ωB97M-V//ωB97X-D3(BJ) run on the gas-phase dissociative ionization e⁻ + Mo(OAc)3 → Mo(OAc)2⁺ + OAc + 2 e⁻ (remark: not checked against measurements) finished: 0 K thermochemical limit for the reaction = 11.57 eV
rev-vdW-DF2 run on MoO2I on the Si-terminated (110) surface of Mo5Si3 finished: minimum adsorbate–surface Mo–Si distance = 2.40 Å, shortest bond between an Mo atom of the adsorbate and an Mo atom of the surface = 2.72 Å, minimum adsorbate–surface I–Mo distance = 2.82 Å, minimum adsorbate–surface O–Mo distance = 2.02 Å, minimum adsorbate–surface O–Si distance = 1.67 Å, internal Mo-I bond length of the adsorbate = 2.96 Å
PBEsol + non-self-consistent spin-orbit coupling on rescaled r2SCAN geometries run on MoSi2 (I4/mmm), free-standing 1.95 nm thick (001) film, 15 atomic layers, both faces Si-terminated and cut 1.29 Å above the next Mo layer, 300 K, current along [110] (remark: not checked against measurements) finished: ballistic conductance per unit width for a Fermi level shift of -0.2 eV = 6.13 G₀/nm, ballistic conductance per unit width for a Fermi level shift of -0.1 eV = 4.69 G₀/nm, ballistic conductance per unit width for a Fermi level shift of +0.1 eV = 6.28 G₀/nm, ballistic conductance per unit width for a Fermi level shift of +0.2 eV = 7.99 G₀/nm
r2SCAN-D4//ωB97X-D3(BJ) run on reaction GeCl3(NC4H8)(g) + e⁻ → GeCl2(NC4H8)⁻(g) + Cl(g), ligand: pyrrolidino (remark: not checked against measurements) finished: 0 K thermochemical limit for the reaction = 0.79 eV
r2SCAN-D4//PBE0-D3(BJ) run on the gas-phase reaction Ru(MeCp)(dmpd) + H2 → Ru(dmpd)H + MeCpH, dmpd: 2,4-dimethylpentadienyl (remark: not checked against measurements; the saddle lies below the separated products; oxidative addition wasn't searched) finished: H_TS − ΣH(separated reactants) at 298 K, one step = 167.6 kJ mol⁻¹
r2SCAN + SOC + Boltzmann transport with a constant relaxation time run on hexagonal RuHfGe (P-62m, #189), r2SCAN-relaxed structure (remark: the same calculation in r2SCAN missed its lab check on Hall coefficients for a constant mean free path; a component's sign depends on the scattering that is assumed; so anisotropic that a polycrystal's value can lie far from the mean) finished: low-field ordinary Hall constant at 295 K for a field applied along the a direction (positive if hole-like) = 0.641 ×10⁻¹⁰ m³/C, low-field ordinary R_H (295 K, H ∥ c) = -15.0 ×10⁻¹⁰ m³/C, ordinary Hall coefficient R_0 in the weak-field limit at 295 K, averaged over directions (negative for electron-like carriers) = -4.59 ×10⁻¹⁰ m³/C
rev-vdW-DF2 run on AlI adsorbed on Al/Sc-terminated Al3Sc(111) (remark: this method missed its lab check) finished: surface binding energy of the adsorbate, E_b (negative if bound) = -2.12 eV, formation energy, ΔE_form, using solid Al, HI gas and H2 gas as references = -1.63 eV
ωB97M-V//ωB97X-D3(BJ) run on gaseous IrHF3, name: trifluorohydridoiridium finished: Ir 5d contribution to the orbital occupied by the extra electron at the optimized anion geometry = 82 %, F 2p contribution to the orbital occupied by the extra electron at the optimized anion geometry = 17 %, r_rms of the extra electron's orbital in the relaxed anion = 1.2 Å